DFT results

## hexagonal LaTiAsO6 (P6_322, #182)
r²SCAN+U results
crystallographic density Dx: 5.21 g cm⁻³
energy relative to the most stable decomposition products: 70 meV per atom

## tetragonal Li2BeSiO4 (I-4, #82)
r2SCAN meta-GGA results
crystallographic density Dx: 2.72 g cm⁻³
energy relative to the most stable decomposition products: 18 meV per atom
energy of cohesion: 5.69 eV/atom
expt.: Li2BeSiO4 (liberite, Pc): density 2.69 g/cm³ (measured specific gravity)

## GaSe2 (Pnnm)
vdW-DF-cx results
crystallographic density Dx: 5.06 g cm⁻³
energy relative to the most stable decomposition products: 68 meV per atom

## kotulskite (PdTe) (P63/mmc)
r2SCAN meta-GGA results
crystallographic density Dx: 8.84 g cm⁻³
energy relative to the most stable decomposition products: 12 meV per atom
Fermi-level density of states: 0.54 per eV per atom
expt.: density 9.18 g/cm³ (kotulskite, nickeline type)

## Cs6RbNaPb8 (Pa-3)
r²SCAN+rVV10 results
crystallographic density Dx: 5.53 g cm⁻³
energy relative to the most stable decomposition products: 19 meV per atom
energy of cohesion: 2.34 eV/atom

## trigonal Na2LiCl2 (P-3m1, #164)
r²SCAN+rVV10 results
crystallographic density Dx: 1.79 g cm⁻³
energy relative to the most stable decomposition products: 56 meV per atom
energy of cohesion: 2.96 eV/atom
Fermi-level density of states: 0.11 per eV per atom

## trigonal Ni2TiTe2 (P-3m1, #164)
GGA-PBEsol results
crystallographic density Dx: 7.01 g cm⁻³
energy relative to the most stable decomposition products: 52 meV per atom
Fermi-level density of states: 0.47 per eV per atom

## monoclinic Cs2Nd2(SeO3)(TeO3)I4 (P2_1/m, #11)
HSE06 hybrid DFT results
crystallographic density Dx: 4.37 g cm⁻³
energy relative to the most stable decomposition products: 22 meV per atom

## orthorhombic Ca2Cu9Au (Imm2, #44)
r2SCAN meta-GGA results
crystallographic density Dx: 7.67 g cm⁻³
energy of cohesion: 3.72 eV/atom
Fermi-level density of states: 0.344 per eV per atom

## monoclinic Sr3Pb2Be4Ti4O17 (C2, #5)
r2SCAN meta-GGA results
crystallographic density Dx: 5.76 g cm⁻³
energy relative to the most stable decomposition products: 63 meV per atom
energy of cohesion: 6.07 eV/atom

## tetragonal Zn2SiAs5 (I-42m, #121)
r2SCAN meta-GGA results
crystallographic density Dx: 4.90 g cm⁻³
energy relative to the most stable decomposition products: 109 meV per atom
energy of cohesion: 2.85 eV/atom
Fermi-level density of states: 0.24 per eV per atom

## cubic MgCo2O4 (Fd-3m, #227)
r²SCAN+U+rVV10 results
crystallographic density Dx: 5.21 g cm⁻³
energy relative to the most stable decomposition products: -21 meV per atom